Simulation summary

HSE06 predicts that HgTaO3 [C2/m] has a computed smallest valence-to-conduction band separation at the same k-point of 4.15 eV, a ρ of 7.86 g cm⁻³ and an E_hull (compound itself excluded from the hull) of -23 meV atom⁻¹. HSE06 gives Cs3IO5 [Cmcm] an enthalpy of formation of -1.07 eV per atom. HSE06 gives MoSrBa2O6 [Fm-3m] a computed smallest valence-to-conduction band separation at the same k-point of 3.58 eV, a ρ of 5.84 g cm⁻³ and an E_hull (compound itself excluded from the hull) of 25 meV atom⁻¹. phonons alone in PBEsol, at 300 K predicts that SnTi2C [P-6m2] has an electron λ_mfp(300 K) of 10.3 nm.